First-principles data

Within r2SCAN, RuAl(110) / TaN(0001) (WC type, Ta-terminated) coincidence interface containing interstitial F (area per solute 1.51 nm², supercell with 6:10 surface cells, rotation angle 24.7°, in-plane strains in TaN of 1.6% and -0.5%) (remark: not checked against measurements; an idealized interface, with no sites tried inside the TaN; its electronic state is unsure; the host has moments that may be an artifact; the conductor would break within itself first) is found to have a free-surface segregation energy from an interstitial site in bulk RuAl (negative if bound), solute on the RuAl fracture surface of -4.51 eV. a T-phase (P42/nmc) Hf0.5Zr0.5O2 (101) film with 5 layers of metal ions and vacuum on both sides (1 peroxo-type O adatom(s) per 45 Å² surface cell on each side, layer-by-layer Hf/Zr ordering, indices of the 3.6 × 3.6 × 5.2 Å bulk cell) was studied in r2SCAN+rVV10 (remark: not checked against measurements), where its average bond distance in metal layer 1 counting inward from the surface (mean of top and bottom) equals 2.141 Å, its average bond distance in metal layer 2 counting inward from the surface (mean of top and bottom) equals 2.158 Å and its average bond distance in metal layer 3 counting inward from the surface (mean of top and bottom) equals 2.158 Å. Within ωB97M-V//ωB97X-D3(BJ), HfHCl3 → HfCl3 + H (gas phase) (remark: not checked against measurements) is found to have a bond dissociation energy (BDE) at 0 K of 3.28 eV. A Ga atom (bonded to 5 O at 1.86 to 2.27 Å) in InGaZnO4 in the amorphous state (defect-free, melt-quenched sample 7) was studied in HSE06 on r2SCAN geometries (remark: such values missed their lab check; a learned potential made the glass), where its ⁷¹Ga C_Q equals 19.4 MHz. Within r2SCAN, the V_O-2H complex in a-InZnO with In:Zn = 1:5 (avg. over sites) (remark: a learned potential made the glass; not checked against measurements; in r2SCAN it would probably ionise first at some sites) is found to have a lowest single-jump barrier, M–H → M′–H, charge 0 of 0.88 eV. zinc-blende AlP (F-43m) (300 K, relaxation-time approximation) was studied in PBEsol (partly with r2SCAN force constants) + Boltzmann transport (3- and 4-phonon and isotope scattering), where its phonon frequency at 10% thermal conductivity accumulation equals 0.86 THz, its phonon frequency at 50% thermal conductivity accumulation equals 2.7 THz and its phonon frequency at 90% thermal conductivity accumulation equals 5.6 THz. Mn_Mo–V_Se complex in free-standing monolayer 2H-MoSe2 was studied in rev-vdW-DF2 (remark: its spin or shape changed in this method; not checked against measurements), where its complex binding energy (neutral defects, positive = bound) equals 0.76 eV. An O atom (bonded to 3 In and 1 Zn at 2.08 to 2.25 Å) in amorphous In-Ga-Zn-O (In:Ga:Zn = 4:2:3) (defect-free, melt-quenched sample 5) was studied in LAK on r2SCAN geometries (remark: such values missed their lab check; a learned potential made the glass), where its ¹⁷O NMR quadrupolar coupling parameter C_Q equals 1.92 MHz. wz-AlN with La on 25% of all cation sites, added plane by plane to adjacent (0001) layers (Al36La12N48 supercell, cell shape and volume relaxed to zero stress) was studied in r2SCAN+rVV10, where its Q_Bader(La), mean equals 1.61 e, its Q_Bader(Al), mean equals 2.48 e and its Q_Bader(N), mean equals -2.27 e. Within RPBE//PBE0-D3(BJ), the gas-phase reaction CH2CCHC(CH2)OH → CH2CCHCCH + H2O (remark: the same calculation in ωB97M-V missed its lab check on main-group barriers) is found to have a transition-state enthalpy relative to reactants at 298 K, one step of 275.4 kJ/mol. Within transition-state theory on optB88-vdW//r2SCAN+rVV10, the reaction O-H* + SiH2(NEt2)2 → O-SiH2(NEt2)* + HNEt2 (SiH2(NEt2)2 = bis(diethylamino)silane) at a full inhibitor layer of (dimethylamino)trimethylsilane (bound by SiMe3(NMe2) + H* → SiC3H9* + C2H7N; 2.8 per nm²), less one molecule per cell, on amorphous SiO2 with 4.1 OH per nm² (1.45 nm² cell, gas at 10 Pa) (remark: not checked against measurements; one patch of a glass that a learned potential made; the slab has a lower form; with estimated vibrations) is found to have a log₁₀ of the net reaction rate per surface site (s⁻¹) at 150 °C, side reactions ignored of 0.8, a log₁₀ of the net reaction rate per surface site (s⁻¹) at 250 °C, side reactions ignored of 0.0 and a log₁₀ of the net reaction rate per surface site (s⁻¹) at 350 °C, side reactions ignored of -0.6. Within r2SCAN ΔSCF on r2SCAN+rVV10 geometries, a C atom (bonded to O and Ru; one of 2 alike) of intact adsorbed tricarbonyl(1,3-cyclohexadiene)ruthenium on bare TiN(100) surface (surface coverage 0.86 nm⁻²) (remark: not checked against measurements) is found to have a core-level C 1s binding-energy shift (relative to C bonded to O and Ru in gaseous Ru(chd)(CO)3, after adding the adsorbate-free surface's work function) of -4.03 eV, an initial-state part of the C 1s shift (relative to C bonded to O and Ru in gaseous Ru(chd)(CO)3, after adding the adsorbate-free surface's work function) of -0.67 eV and a final-state (screening) part of the C 1s shift (relative to C bonded to O and Ru in gaseous Ru(chd)(CO)3, after adding the adsorbate-free surface's work function) of -3.36 eV. H2O2 on clean Rh(111) (coverage 1.01 per nm², reacted: split into O (on Rh) and OH2 (on Rh), 1 O-O and 1 O-H bonds opened and 1 O-H bond formed) was studied in vdW-DF2 (remark: the same calculation in r2SCAN+rVV10 missed its lab check; other products may be lower), where its E_ads for reactive adsorption from the gas phase (negative if exothermic) equals -3.40 eV. gaseous ZrH3⁻ (triplet, anion of: zirconium trihydride) was studied in ωB97M-V//ωB97X-D3(BJ) (remark: the singlet is spin-contaminated, so the true gap may differ much; a ground state's spin is unsure), where its singlet–triplet electronic energy gap (ES − ET) equals 0.09 eV. Within transition-state theory on PBE0-D3(BJ), the gas-phase reaction SeH(OEt) → SeH(OH) + C2H4 (remark: not checked against measurements) is found to have a log10 of the HPL rate constant k∞ in s⁻¹ at 200 °C of -12.7, a log10 of the HPL rate constant k∞ in s⁻¹ at 300 °C of -8.1 and a log10 of the HPL rate constant k∞ in s⁻¹ at 400 °C of -4.8. Within LDA, ZrO2:Ti (Pca2₁, Ti on 3.12% of cation sites) (zero stress, single Zr31TiO64 SQS, single domain, axis 1 ∥ long axis, axis 3 ∥ P (fluorite reference)) (remark: not checked against measurements) is found to have an e33 of -1.85 C/m2, an e31 of -1.44 C/m2, an e32 of -1.85 C/m2, an e15 of -0.25 C/m2 and an e24 of 0.80 C/m2. Within ωB97M-V//PBE0-D3(BJ), the gas-phase reaction AlH2(NEtMe) → AlH3 + MeN=CHMe (remark: not checked against measurements; the saddle lies below the separated products) is found to have a HTS − H_reactants at 298 K, single step of 140.9 kJ/mol, a Δ‡G (one step, 298 K, 1 bar) of 144 kJ/mol, a Δ‡G (one step, 500 K, 1 bar) of 145 kJ/mol and a Δ‡G (one step, 700 K, 1 bar) of 147 kJ/mol. the RhAl(110)/O/RhAl(110) sandwich (CsCl-type RhAl, 8 O atoms per nm²) (bottom-up layer sequence, 0° between close-packed rows) was studied in r2SCAN (remark: an idealized interface; a lower structure may exist), where its Q_Bader/A of the O equals -12.5 e/nm². A titanium-on-aluminum antisite (Ti_{Al}) in orthorhombic TiAl2 (#65) (Wyckoff multiplicity 4, site symmetry m2m, a < b) was studied in RPBE + dilute-defect thermodynamics with r2SCAN vibrations (remark: not checked against measurements), where its log10 of the equilibrium defect concentration per lattice site at 400 °C in the stoichiometric crystal equals -9.0, its log₁₀ of the thermal-equilibrium defect concentration per lattice site at 400 °C for an 0.2 at.% Al excess equals -14.1 and its log₁₀ of the thermal-equilibrium defect concentration per lattice site at 400 °C for an 0.2 at.% Ti excess equals -4.0. Within r2SCAN, an O vacancy (charge +1; the missing O was bonded to 2 In and 1 Ga; nearest metals In at 1.7 Å, In at 2.1 Å, Ga at 2.1 Å, Ga at 3.2 Å and Zn at 3.4 Å) in amorphous In-Ga-Zn-O (In:Ga:Zn = 2:1:2) (remark: not checked against measurements; a learned potential made the glass; it may ionize in a larger cell; this form is never the stable one in HSE06) is found to have an rms width of the whole ESR spectrum from In, Ga and H hyperfine coupling of 269.0 mT, a standard deviation of the full EPR spectrum due to In, Ga and H hyperfine splittings excluding the largest-contributing nucleus of 82.2 mT and a participation ratio (PR) of the spin density as a fraction of a roughly 160-atom cell of 0.065. Within r2SCAN-D4/SMD//B3LYP-D4 with 12 explicit outer waters, [Ru(H2O)6]³⁺(aq) + C9H6NO⁻(aq) ⇌ [Ru(C9H6NO)(H2O)4]²⁺(aq) + 2 H2O (ligand, in any protonation state: 8-hydroxyquinolinate) (remark: the same calculation in ωB97M-V/SMD missed its lab check; the method's mean absolute error on like measurements is 1.9 log units) is found to have a common logarithm of the equilibrium binding constant at 25 °C of 21.3. Within PBEsol, the B step (close-packed, with a triangular microfacet) on the (111) surface of CoSi2 (fluorite structure, unreconstructed, terrace ending in a whole Si-Co-Si layer, one layer high, from the vicinal (553) surface with terraces 14.1 Å wide, lowest-energy edge termination in PBEsol at midway chemical potentials, whose least coordinated atom is Co with 6 neighbours, stoichiometric, mean over the Si atoms with 6 neighbours within 2.76 Å) is found to have an outward displacement from the bulk position normal to the vicinal surface of -0.10 Å and an average bond length change relative to bulk of -1.7 %. Within r2SCAN, a free-standing 1.84 nm thick (110) film of tetragonal Al2Cu (#140) (17 atomic planes, both surfaces truncated at the Al plane 1.35 Å above the next Al plane) (remark: this method missed its lab check on elements' work functions) is found to have an electron work function of 4.50 eV. Pt adsorbed on free-standing single-layer h-BN was studied in r2SCAN+rVV10 (remark: not checked against measurements), where its binding energy of the free neutral atom to the sheet (positive if bound) equals 1.71 eV.